According to DFT-PBEsol, the neutral V_Co defect (next to 5 Co, 3 Ge and 3 Si) in hexagonal Co7Ge2Si2 (P-6m2, #187) (33-atom cell, from the pure elements) has a defect formation energy of 1.26 eV.
According to DFT-PBEsol, the neutral V_Y defect in cubic YZr3N4 (Pm-3m, #221) (32-atom cell, from the pure elements) (remark: doubtful) has a defect formation energy of 4.17 eV.
According to PET-OMat-S (machine-learned potential), a neutral Cr-on-Au antisite (site 2 of 3) in CrAu3 (I4/mmm) (32-atom cell, Cr-rich) (remark: doubtful) has a defect formation energy of 0.96 eV.
According to SG4, the neutral V_Te defect (site 2 of 2) in orthorhombic PdTe2 (Pnma, #62) (24-atom cell, Te-rich) (remark: doubtful: it includes the strain energy of another functional's geometry) has a defect formation energy of 1.61 eV.
At the hybrid DFT (HSE06) level, the neutral V_Ga defect in cubic WGa4 (Im-3m, #229) (40-atom cell, W-rich) (remark: doubtful: it includes the strain energy of another functional's geometry) shows a defect formation energy of 3.77 eV.
According to MACE-MPA-0 (machine-learned potential), the neutral V_Sc defect (next to 1 Ga, 7 Ru and 6 Sc) in rhombohedral Sc4Ru3Ga (R-3m, #166) (32-atom cell, from the pure elements) has a defect formation energy of 2.23 eV.
At the DFT-PBEsol level, the neutral V_Pd defect in cubic IrPdSi (F-43m, #216) (48-atom cell, from the pure elements) shows a defect formation energy of 2.22 eV.
At the MACE-MPA-0 (machine-learned potential) level, the neutral V_Li defect (site 1 of 6) in monoclinic Li3TaO4 (P2/c, #13) (48-atom cell, from the pure elements) shows a defect formation energy of 3.10 eV.